DFT results

| formula | case | functional | remark | result |
|---|---|---|---|---|
| methylated a-SiO2 (SiOCH model) with 2.8 Si-CH3 and 1.4 OH per nm² | reaction O-H* + PCl3 → O-PCl2* + HCl, 1.45 nm² cell | ωB97M-V//r2SCAN+rVV10 | r2SCAN+rVV10 missed its lab check on barriers; one patch of a glass that a learned potential made; the slab may have a lower form | surface reaction barrier starting from the adsorbed state 1.59 eV; energy of the transition state with respect to the separated reactants 1.01 eV |
| clean Si(001)-2×1, with its top three layers of Ge | reaction AsH3(g) → AsH2* + H* (dissociative adsorption) at the two atoms of one dimer (bare Ge and bare Ge), 2.36 nm² cell | RPBE//r2SCAN+rVV10 | r2SCAN+rVV10 missed its lab check on barriers | barrier height referenced to the adsorbed state 0.78 eV; ETS − E(separated reactants) 0.61 eV; reverse activation barrier Ea(rev) 1.54 eV |
| Si(111) covered by 1 ML Cl (one per top Si atom) | etch step F(g) → F (on its neighbour Si), with the surface's Si-Si parted (the first reaction of F• near the Si-Si back bond of (*Si)2SiCl2; once the site has reacted with 1 Cl2), 1.15 nm² cell | rev-vdW-DF2//r2SCAN+rVV10 | r2SCAN+rVV10 missed its lab check on barriers; a barrierless path may exist; an adsorbed atom starts beneath the surface; another bond may react more easily; includes the strain of a crowded layer; its electronic state is in doubt; semilocal DFT tends to lower or remove radicals' barriers; the etchant has already bound at the start; the saddle may be that of another motion | energy barrier from the start of the reaction path 0.50 eV; ETS − E_separated reactants -2.70 eV |
| (0001) surface of β-Si3N4 covered by 6.0 NH2 and 6.0 NH per nm² | reaction N-SiCl3* + N2H4 → N-SiCl2(NHNH2)* + HCl (co-reactant's ligand exchange; following N-H* + SiCl4 → N-SiCl3* + HCl; the grafted Si is bonded to one NH of the surface), 1.50 nm² cell | RPBE//r2SCAN+rVV10 | r2SCAN+rVV10 missed its lab check on barriers | barrier height referenced to the adsorbed state 0.61 eV; ETS − E(separated reactants) 0.75 eV |